Computed values

compound, system, theory, remark, "classical activation energy for electron capture at charge 0, from the CC diagram [eV]", "ΔEb for e⁻ capture (Marcus), initial charge state 0 [eV]"
baddeleyite-type HfO2, "Ag-on-Hf substitution, total magnetic moment 1 μB for q = 0 and 0 μB for q = -1", r2SCAN meta-GGA, "one charge is never the lowest (negative U); from an extrapolated curve; such barriers missed their lab check, and real ones can be far lower", 2.37, 2.23